First-principles data

As1 F6 Na3 (Aem2) was studied in r²SCAN+rVV10, harmonic, where its r2SCAN frequency of the lowest optical mode at Γ (negative values denote imaginary frequencies) equals 29 cm^-1, its ω_max(Γ) (r2SCAN, no LO-TO splitting) equals 675 cm^-1, its lowest r2SCAN phonon frequency at zone-boundary points q = G/2 (negative if imaginary) equals 16 cm^-1, its most negative vibrational frequency with the r2SCAN meta-GGA (0 if all frequencies are real) equals 0 cm^-1, its max. phonon freq. (r2SCAN) equals 696 cm^-1 and its average phonon frequency (r2SCAN) equals 248 cm^-1.
Within r2SCAN meta-GGA, Na1 O2 Tl1 (I4₁/amd) is found to have a mass per unit volume of 8.02 g/cm3, an energy relative to competing phases of 13 meV atom⁻¹ and a cohesive energy per atom of 3.41 eV per atom.
Within r2SCAN meta-GGA, Na2 Nb1 O6 Ru1 (R-3) is found to have a magnetic moment per atom of 0.30 Bohr magnetons per atom.
Ca2CrReO6 (P21/c) was studied in r²SCAN+rVV10, where its formation enthalpy equals -2.65 eV per atom.
Co1 Cs2 Pd2 Se4 (Fmmm) was studied in a test of r²SCAN+rVV10's magnetic order (no splitting calculated), where its mean altermagnetic spin-splitting energy calculated with the HSE06 hybrid functional equals 0.000 eV.
Within DD-r²SCANH with spin-orbit coupling, Ba1 F6 Hg1 Pb1 (P3m1) is found to have a computed electronic band gap of 5.36 eV.
Ag1 Hg1 Rb1 Te2 (I-4m2) was studied in HSEsol, where its computed minimum vertical gap between the valence and conduction bands equals 0.97 eV, its mass per unit volume equals 6.89 g/cm3 and its energy relative to competing phases equals 10 meV atom⁻¹.
F4 Mn1 Na1 (C2/c) was studied in HSE06 hybrid DFT, where its computed electronic band gap equals 4.62 eV.
Within PBEsol+DMFT at 600 K, paramagnetic, Mg2 Mn1 O3 (I4/mmm) (double counting: following, kelvin: 600) is found to have a DMFT band gap in the paramagnetic phase of 3.5 eV, a DMFT long-time local moment along one axis in the paramagnetic state, maximum over sites of 4.8 μB and a largest DMFT instantaneous on-site magnetic moment (z component) of 4.84 μB.
Be1 C2 Ca1 O6 (C222₁) was studied in HSE06 hybrid DFT, where its computed electronic band gap equals 7.21 eV.
Sr2CoO2Br2 (I4/mmm) was studied in r²SCAN+rVV10, where its mass per unit volume equals 5.24 g/cm3, its energy relative to competing phases equals 0 meV atom⁻¹ and its cohesive energy per atom equals 4.80 eV per atom.
LiMoP2O7 (C2) was studied in r2SCAN meta-GGA, where its mass per unit volume equals 3.72 g/cm3 and its cohesive energy per atom equals 5.37 eV per atom.
As1 Na1 Sn1 (P6₃mc) was studied in DFT (PBE), where its mass per unit volume equals 4.13 g/cm3, its energy relative to competing phases equals 30 meV atom⁻¹ and its cohesive energy per atom equals 2.71 eV per atom.
Within r²SCAN+rVV10, Be1 F5 Sb1 (Pna2₁) is found to have a computed minimum vertical gap between the valence and conduction bands of 5.25 eV.
CdInGaTe4 (I-4) was studied in r2SCAN meta-GGA, where its average volume per atom equals 34.3 Å3/atom.
As2 Co2 Rb1 (I4/mmm) was studied in r2SCAN meta-GGA, where its magnetic moment per atom equals 0.00 Bohr magnetons per atom.
Na2 Pt1 Se2 (Cmc2₁) was studied in rev-vdW-DF2, where its computed electronic band gap equals 0.81 eV.
Within DFT-LDA, Co1 Ru1 V2 (Fm-3m) is found to have a mass per unit volume of 8.99 g/cm3 and a total density of states (TDOS) at EF of 1.28 per eV per atom.
Ge2 Np1 (C2/c) was studied in r2SCAN meta-GGA, where its mass per unit volume equals 9.60 g/cm3, its energy relative to competing phases equals 47 meV atom⁻¹, its cohesive energy per atom equals 4.50 eV per atom and its total density of states (TDOS) at EF equals 0.40 per eV per atom.
Within r2SCAN meta-GGA, Cu1 Fe2 Na1 S4 (P2₁) is found to have a mass per unit volume of 3.37 g/cm3, an energy relative to competing phases of 24 meV atom⁻¹ and a cohesive energy per atom of 3.96 eV per atom.
As2 In1 K2 Na1 (Ibam) (temperature: 300, doping: 20) was studied in r2SCAN meta-GGA, where its n-type Fermi surface complexity factor Nv*K* at 10²⁰ cm⁻³ and 300 K equals 1.0, its best-to-worst-axis S²σ ratio at 300 K, at the electron concentration that maximises the best-axis S²σ equals 1.1, its Fermi surface complexity factor at 300 K for a hole concentration of 10²⁰ cm⁻³ equals 1.3 and its p-type power factor anisotropy at 300 K (best-axis peak over worst-axis value at the same doping) equals 49.1.
MnP-type ruthenium arsenide was studied in DFT (PBE), where its mass per unit volume equals 9.45 g/cm3, its energy relative to competing phases equals 49 meV atom⁻¹, its cohesive energy per atom equals 5.10 eV per atom and its total density of states (TDOS) at EF equals 0.71 per eV per atom.
Within DFT (PBE), Ba1 Nd1 O6 Ru2 (P4/mmm) is found to have a K0 of 178 GPa.
Within r2SCAN meta-GGA, Pd2 Ta1 (Immm) is found to have a magnetic moment per atom of 0.00 Bohr magnetons per atom.